Calculated properties

[WC] Co4CuAgAl2 in No. 65: mean atomic volume = 12.2 Å^3/atom
[GGA-PBEsol] BaScSiF in No. 129: mean atomic volume = 24.2 Å^3/atom